bulk Fe (Im-3m), etch reaction Fe(s) + 2 HCl(g) + 2 N2H4(g) → FeCl2(N2H4)2(g) + H2(g) by r2SCAN+rVV10 -> overall energy of reaction per atom etched -1.96 eV
porous organosilicate glass (SiCOH) with two methyl groups to three Si (modelled as Si27C18O45H54), reaction Si-CH3 + H2S → Si-SH + CH4 of one molecule with one Si-CH3 bond, at one 1.84 Å bond picked for a low transition state, with the attacked Si bonded to 3 O and 1 C, and the leaving C to 3 H and 1 Si at angles of 111°, 111° and 112° to the bond, with the molecule beside it, before it reacts by r2SCAN+rVV10 (remark: the glass is a bond-switching model) -> Si···C separation of the attacked centre and the leaving atom 1.84 Å, d(Si–S) between the attacked atom and the S from the molecule 4.32 Å, distance between the attacking molecule's sulfur and the transferring hydrogen 1.35 Å, distance between the leaving C and the transferred H 3.40 Å
reaction Ti(CH3)2Cp2* + H* → Ti(CH3)Cp2* + CH4* on N/Ti-terminated TiN(100) by harmonic transition-state theory on RPBE//rev-vdW-DF2 -> log10 of the site-normalized forward rate constant in s⁻¹ at unit coverages, 200 °C 2.8, log10 of the site-normalized forward rate constant in s⁻¹ at unit coverages, 300 °C 4.5, log10 of the site-normalized forward rate constant in s⁻¹ at unit coverages, 400 °C 5.7, 300 °C reverse rate constant per site at unit coverages, log10(k/s⁻¹) -0.3
monoclinic hafnium oxide, pair made of a sulfur-for-oxygen substitution and a niobium-for-hafnium substitution (S_{O}–Nb_{Hf}), charge -1, spin 1, on the O site with 3 Hf at a mean 2.08 Å, about C1 symmetry, nucleus: Nb with 6 O at 2.16 to 2.25 Å and 1 S at 2.34 Å, part of the defect and with the most spin by DD-PBE0 on HSE06 geometries (remark: transition-metal guests' couplings missed their lab check; the orbital term is left out, and may be large) -> axial part (A∥ − A_iso)/2 of the niobium-93 hyperfine tensor 25.2 MHz
amorphous oxide of In and Ga in the atomic ratio 2:1, In atom (bonded to 5 O at 2.04 to 2.32 Å), quenched, defect-free, sample ID 7 by r2SCAN with semicore states (remark: such values missed their lab check, which had only other elements; a learned potential made the glass) -> C_Q(¹¹⁵In) 170 MHz
baddeleyite (zirconia), pair made of a vacancy on the oxygen sublattice and a titanium-for-zirconium substitution (V_{O}–Ti_{Zr}), charge +1, spin 1/2, on the O site with 3 Zr at a mean 2.09 Å, about C1 symmetry, nucleus: O with 1 Ti at 1.95 Å and 2 Zr at 2.11 to 2.17 Å, 1.95 Å from the atom with the most spin by DFT-HSE06 -> principal component of A(¹⁷O) with the smallest absolute value 1.45 MHz, principal component of A(¹⁷O) with the second-largest magnitude 5.47 MHz, ¹⁷O HFC principal value A_ii (greatest in magnitude) 7.71 MHz, core-polarization contribution to the ¹⁷O isotropic hyperfine coupling constant -1.84 MHz
indium phosphide, tantalum-for-indium substitution (Ta_{In}), net magnetization 0 μB (q = +2), 1 μB (q = +1) by DD-r2SCAN (remark: the carrier changes its orbital on the way; such barriers missed their lab check, and real ones can be far lower) -> Marcus-theory energy barrier to electron capture, initial charge +2 0.97 eV, classical hole trapping barrier from configuration-coordinate potential energy curves, defect charge +1 before capture 0.32 eV, E_b (Marcus), hole capture, q = +1 0.31 eV
clean Pt(111), ordered monolayer of the phosphonic acid C10H6F17O3P (R-PO(OH)2 → RPO3* + H2, R = 1H,1H,2H,2H-perfluorodecyl), grafting density 3 molecules/nm², 1 per simulation cell by rev-vdW-DF2 (remark: this kind of calculation missed its lab check; such changes were mostly too negative) -> work function difference (coated minus uncoated) 0.57 eV
amorphous oxide of Ga and Zn in the atomic ratio 2:1, Ga atom (bonded to 4 O at 1.83 to 1.95 Å), quenched, defect-free, sample ID 8 by r2SCAN with semicore states (remark: such values missed their lab check; a learned potential made the glass) -> C_Q(⁷¹Ga) 28.2 MHz
rhombohedral PZT 50/50 (R3m), rhodium-for-lead substitution (Rh_{Pb}), substitutional site 3a, coordination number 9 with O ligands, mean bond length at the site 2.77 Å by DFT-HSE06 (remark: less sure for a partly filled d or f shell; a charge may not be stable; the host's gap is unsure) -> E(4+/3+) - E_VBM 0.34 eV, E_CBM - E(4+/3+) 3.58 eV, E(3+/2+) - E_VBM 0.42 eV, E_CBM - E(3+/2+) 3.50 eV, E(2+/+) - E_VBM 0.46 eV, E_CBM - E(2+/+) 3.46 eV
thermal ALD of HfSi with HfF₄ precursor followed by Si₂H₆ co-reactant on HfSi(210) (Si termination, cell with b < c < a), doses: 10 Pa for 2 s then 100 Pa for 10 s, with 5 s purges by a mean-field microkinetic model on optB88-vdW//rev-vdW-DF2 (worse than guessing on published processes) (remark: this model missed its lab check; some by-products' volatility is assumed; no growth of HfSi; that may be false, as this functional puts deposition too far uphill) -> net Hf atom uptake per ALD cycle at 100 °C 0.00 atoms/nm², net Si atom uptake per ALD cycle at 100 °C 0.00 atoms/nm², net Hf atom uptake per ALD cycle at 200 °C 0.00 atoms/nm², net Si atom uptake per ALD cycle at 200 °C 0.00 atoms/nm², net Hf atom uptake per ALD cycle at 300 °C 0.00 atoms/nm², net Si atom uptake per ALD cycle at 300 °C 0.00 atoms/nm²
cubic silver (Fm3̄m), phosphorus on a silver site at a coherent twin boundary (CTB) on (111) by RPBE on rescaled r2SCAN geometries (VASP) (remark: not checked against measurements) -> segregation energy at the site closest to the fault plane (negative = bound) -0.015 eV
cubic molybdenum (Im3̄m), (100) cleavage through a layer of substitutional Sn on Mo sites, Γ_Sn = 2.52 nm⁻² (1 per 4 primitive 2D cells), cell charge q = 0, cleaved between atomic planes spaced by 1.58 Å by DFT-r2SCAN (remark: not checked against measurements; r2SCAN probably overstates the clean faces' magnetism) -> energy per unit cross-sectional area to cleave into two relaxed surfaces 5.63 J/m²
(110)-oriented germanium in which every top surface atom carries one H atom, etch step (*Ge)(*GeH)2Ge(OH) + HF(g) → (*GeH)2GeF(OH) + *GeH (HF breaking the Ge-Ge back bond), supercell cross-section 1.36 nm² by transition-state theory on HSE06-D3(BJ)//r2SCAN+rVV10 with a ωB97M-V cluster correction (remark: r2SCAN+rVV10 missed its lab check on barriers) -> common logarithm of the rate in s⁻¹ per empty site for crossing the barrier from the gas at 1 Torr and 25 °C -22.7, common logarithm of the rate in s⁻¹ per empty site for crossing the barrier from the gas at 1 Torr and 250 °C -11.6, common logarithm of the rate in s⁻¹ per empty site for crossing the barrier from the gas at 1 Torr and 600 °C -5.6, log10 of the rate constant in s⁻¹ for passage from the adsorbed state through the TS at 25 °C -21.1, log10 of the rate constant in s⁻¹ for passage from the adsorbed state through the TS at 250 °C -6.7, log10 of the rate constant in s⁻¹ for passage from the adsorbed state through the TS at 600 °C 1.0
AlN(10-10), with one NH2 on each top Al and one H on each top N, reaction N-AlMe(OiPr)* + NH2 → N-Al(NH2)(OiPr)* + Me (ligand's substitution by a radical; following N-H* + AlMe2(OiPr) → N-AlMe(OiPr)* + CH4; the grafted Al is bonded to one N and one NH2 of the surface), 0.93 nm² cell by transition-state theory on ωB97M-V//r2SCAN+rVV10 (remark: not checked against measurements) -> common logarithm of the rate constant in s⁻¹ for the adsorbed reactant to cross the barrier at 300 °C 0.5, common logarithm of the rate constant in s⁻¹ for the adsorbed reactant to cross the barrier at 400 °C 2.2
gallium nitride, pair made of a nitrogen self-interstitial and a silicon-for-gallium substitution (Nᵢ–Si_{Ga}), charge +1, spin 1/2, about Cs symmetry, nucleus: N with 1 N at 1.35 Å and 2 Ga at 1.90 Å, part of the defect and with the most spin by DFT-HSE06 -> N_p↑ − N_p↓ in the atom's PAW sphere 0.459 electrons
GaAlAs2 (P-4m2) with Mg on 3.12% of the Ga sites (3.4×10²⁰ cm⁻³), ordered alloy, periodic array of neutral dopants, at the undoped r2SCAN lattice, no spin-orbit coupling by LAK on r2SCAN geometries (remark: not checked against measurements) -> distance of the Fermi level below the top of the valence band when as many holes are added to the undoped host's rigid bands 0.120 eV, DOS at the Fermi level in the rigid-band approximation (undoped host, same hole density) 4.6e+21 per eV per cm³
initially clean Al(111) with 3.6 Cl atoms added per nm², recoil ejection of AlCl from the surface, kick along the outward normal to the group fragment of 1 Al and 1 Cl as a whole, which has 2 Al-Al and 2 Al-Cl bonds to the surface and whose Al lies 1.65 Å below the highest atom, 0.83 nm² cell at 0 K, one trajectory after a recoil of 2.249 eV, the departing fragment being the kicked atoms with any ligands that hung on them, less any that have broken away by r2SCAN molecular dynamics -> peak retarding force on the leaving fragment 2.12 eV/Å, vertical rise of the escaping fragment at the force maximum 1.07 Å
hexagonal ruthenium (P6₃/mmc), (0001) cleavage through a layer of substitutional V on Ru sites, Γ_V = 3.95 nm⁻² (1 per 4 primitive 2D cells), cell charge q = 0, cleaved between atomic planes spaced by 2.13 Å by DFT-r2SCAN (remark: r2SCAN probably overstates the clean faces' magnetism) -> normal traction T_n at rigid opening δ = 2.2 Å 8.04 GPa
HfO₂:Ag (Pca2₁, 6.25% cation-site substitution, 4.69% of O sites vacant for charge balance), unstressed, disorder represented by a single Hf₃₀Ag₂O₆₁ quasirandom cell by DFT (LDA) (remark: not checked against measurements) -> calculated bandgap (counting any defect levels) 2.31 eV
regular Ge-Si bond near the interface of SiO₂ on Ge(001), mixed Ge/O/Si coordination (2/1/1), 0.2 Å inside a-SiO₂ from interface 2 by DFT-r2SCAN (remark: one site in one model; one charge is only metastable; includes a wider rearrangement of the stack; the defect moves or rebonds away from this site; not converged with the cell's size; the same calculation in HSE06 missed its lab check) -> E_t − E_v (+2/+1), Ge -0.23 eV
cubic calcium fluoride (Fm3̄m), germanium interstitial (Geᵢ), in the energetically most favorable arrangement on its migration route by DFT-HSE06 (remark: not checked against measurements) -> P_min (q = 0), lowest principal value of the elastic dipole tensor P_ij (P > 0 for expansion) 18.5 eV, second-largest principal component of the elastic dipole tensor for charge state 0 (positive if the defect expands the lattice) 18.5 eV, maximum eigenvalue of the elastic dipole tensor P_ij for q = 0 (positive = expansive) 19.1 eV
cubic hafnium nitride (Fm3̄m), free-standing (111) slab, 1.69 nm thick,, 13 atomic layers, both faces Hf-terminated, in a competing nonmagnetic state by RPBE on rescaled r2SCAN geometries (remark: not checked against measurements; functionals differ widely on its moments; another spin state competes) -> Sharvin conductance per unit cross-sectional area for current along [101̄] at 300 K 0.772 ×10¹⁵ S/m², Sharvin conductance per unit cross-sectional area for current along [12̄1] at 300 K 0.792 ×10¹⁵ S/m²
crystalline BiBr₃, layered solid with C2/m symmetry and 2 formula units per primitive unit cell by rev-vdW-DF2 (remark: this method missed its lab check on differences between like compounds; melting and decomposition are ignored; this functional's sublimation energies depend on the pseudopotentials) -> vapour pressure at 25 °C expressed as log₁₀(p/Pa) -8.7, vapour pressure at 250 °C expressed as log₁₀(p/Pa) 1.2, vapour pressure at 300 °C expressed as log₁₀(p/Pa) 2.3, vapour pressure at 350 °C expressed as log₁₀(p/Pa) 3.2, sublimation temperature T_sub at a vapour pressure of 1 mmHg 565 K
NbI₅* on Si-terminated NbSi₂(101̄2) precovered by N(CH₃)₂* at 3.3 nm⁻², cell cross-section 1.53 nm^2 by rev-vdW-DF2 (remark: this method missed its lab check on clean surfaces; an adsorbed state may be short-lived; it may split as it lands; the search may have missed a lower arrangement of the layer) -> ΔE_ads relative to the clean surface (positive = weaker adsorption) 0.87 eV
reaction CH₂NH* → CH₂* + NH* on Al-terminated D0₂₃-ZrAl₃(110) by harmonic transition-state theory on r2SCAN+rVV10//rev-vdW-DF2 (remark: the same calculation in rev-vdW-DF2 missed its lab check on barriers) -> lg(k_fwd/s⁻¹) at 200 °C 3.9, lg(k_fwd/s⁻¹) at 300 °C 5.6, lg(k_fwd/s⁻¹) at 400 °C 6.9, 300 °C reverse rate constant per site at unit coverages, log10(k/s⁻¹) -7.8, log10 of the reaction probability per gas-surface collision at 300 °C 0.0
short-circuited Al(110)/ZrO₂(001)/Al(110) capacitor with a polar Pca2_1 film, 8 cation planes thick, fcc Al strained to fit the film, abrupt single-domain model, polarization counted from cubic fluorite, polarized from bottom to top, with one O moved from the film's outermost layer into the electrode at the top interface, one per 80 Å², neutral cell by r2SCAN+rVV10 (remark: not checked against measurements; the electrode is strained by up to 6.5%; an electrode reconstructed) -> post-relaxation distance from the vacant lattice site to the closest Zr 1.85 Å, post-relaxation distance from the vacant lattice site to the closest O 2.48 Å, post-relaxation distance from the vacant lattice site to the closest Al 1.65 Å, distance from the moved O to the nearest O (after relaxation) 2.67 Å, relaxed distance from the displaced O to its nearest Al neighbor 1.76 Å
alpha-Al2O3 (R-3c), C on Al's site, net spin 1 μB at charge -2 and 2 μB at charge -3 by HISS (remark: one charge is never the lowest (negative U); the spin is unsure; such values missed their lab check) -> relaxation energy in charge state -2, from the equilibrium geometry of charge state -3 1.66 eV, electron–phonon coupling strength (Huang–Rhys factor) in charge state -2, from the geometry of charge state -3 28, accepting-mode phonon energy ħΩ for charge state -2, along the -2/-3 configuration coordinate 53 meV, relaxation energy in charge state -3, from the equilibrium geometry of charge state -2 2.05 eV, electron–phonon coupling strength (Huang–Rhys factor) in charge state -3, from the geometry of charge state -2 26, accepting-mode phonon energy ħΩ for charge state -3, along the -2/-3 configuration coordinate 75 meV
reaction Al(CH3)3* → Al(CH3)2* + CH3* on Rh(211) precovered with 1.7 hfac per nm², 1.78 nm² cell, hfac: hexafluoroacetylacetonate by optB88-vdW//rev-vdW-DF2 (remark: the same calculation in rev-vdW-DF2 missed its lab check on clean surfaces' barriers; the layer has a lower arrangement that the search missed; the layer rearranges into a higher form than its reference, and a lower one may exist; the search may have missed a lower arrangement of the layer) -> transition-state energy referenced to the vapor-phase reactant -1.76 eV
low quartz (silica), pair made of the lithium interstitial and a boron-for-silicon substitution (Liᵢ–B_{Si}), charge -1, spin 1/2, about C1 symmetry, nucleus: O with 2 Si at 1.60 to 1.66 Å, 1.66 Å from the atom with the most spin by DFT-HSE06 (remark: this charge is never the stable one) -> isotropic ¹⁷O HFCC -16.7 MHz, A_dip(¹⁷O) (A∥ = A_iso + 2A_dip) -2.00 MHz, ¹⁷O nuclear quadrupole coupling e²Qq/h -5.50 MHz, asymmetry of the EFG tensor 0.35, Voronoi spin population of the atom 0.015 electrons, PAW-sphere s spin population of the atom 0.002 electrons
gaseous Y(NH2)(NMe2)2, name: amidobis(dimethylamido)yttrium by G0W0@ωB97X-D3(BJ)//ωB97X-D3(BJ) (remark: not checked against measurements) -> ionisation energy of occupied level 1, counted from the highest, degenerate levels grouped 7.7 eV, ionisation energy of occupied level 2, counted from the highest, degenerate levels grouped 8.0 eV, ionisation energy of occupied level 3, counted from the highest, degenerate levels grouped 8.8 eV, ionisation energy of occupied level 4, counted from the highest, degenerate levels grouped 10.3 eV, ionisation energy of occupied level 5, counted from the highest, degenerate levels grouped 11.6 eV, ionisation energy of occupied level 6, counted from the highest, degenerate levels grouped 12.7 eV
reaction AlH3(N(CH3)3)* → AlH2(N(CH3)3)* + H* on Al/Sc-terminated Al3Sc(111) precovered with 2.5 Me-amd per nm², 2.03 nm² cell, Me-amd: N,N'-dimethylacetamidinate by RPBE//rev-vdW-DF2 (remark: the layer rearranges into a higher form than its reference, and a lower one may exist; it may split as it lands; the reactant is unbound in this method, so this means little) -> intrinsic activation energy of the surface step, from the adsorbed reactant 0.18 eV